Q: What does HSE give for Zr on Hf's site next to interstitial O in HfO2 [Pca21] (charge -1, spin 1/2, about C1 symmetry, nucleus: O with 1 O at 2.00 Å and 4 Hf at 2.07 to 2.88 Å, part of the defect and with the most spin) (remark: this charge is never the stable one; the electron may be partly the host's own)?
A: The principal ¹⁷O hyperfine value (smallest in size) is 25.3 MHz, the principal ¹⁷O hyperfine value (middle in size) is 26.5 MHz, the principal ¹⁷O hyperfine value (largest in size) is -247 MHz and the core-polarization part of the isotropic ¹⁷O hyperfine coupling is 78.5 MHz.

Task: estimate the HSE06 on r2SCAN+rVV10 geometries result for (Bi, Sc) co-substituted perovskite CaTiO3 (1 Bi on Ca sites and 1 Sc on Ti sites per 8 formula units) (single SQS, relaxed to zero stress) (remark: not checked against measurements; the perovskite cell's tilts and polarity may come from its cation order).
Answer: energy relative to 0.875 perovskite CaTiO3 + 0.125 perovskite BiScO3 52.5 meV per formula unit